First-principles data

## BeAg2SiSe4 (I-4)
SCAN+rVV10 results
remark: doubtful
harmonic mean of the directional hole effective masses: 0.453 m_0

## orthorhombic In$_2$SeBr$_2$Cl$_2$ (Fmmm, orthorhombic)
DFT (PBEsol) results
harmonic mean of the directional hole effective masses: 0.334 m_0
Voigt–Reuss–Hill shear modulus: 4.84 GPa
VRH Young's modulus: 13.16 GPa
highest zone-center phonon frequency of the computed cell: 243.3 cm^-1
formation energy referenced to the I4/mmm phases of In$_2$SeCl$_4$ and In$_2$SeBr$_4$: 0.173 meV per atom
Poisson's ratio from the Hill-averaged bulk and shear moduli: 0.359

## Ga2Al5As5Sb2 (R3m)
DFT (PBEsol) results
remark: doubtful: the gap is so narrow that the bands may be inverted
harmonic mean of the directional hole effective masses: 0.162 m_0

## ScBiOS2 (Ima2)
rev-vdW-DF2 results
harmonic mean of the directional hole effective masses: 1.479 m_0